Computed values

Compound; Space group; Case; Method; Volume [Å³ per atom]
ordered Cd₀.₅Hg₀.₅S; R3m; under 3 GPa; PET-OMat-S (machine-learned potential); 25.2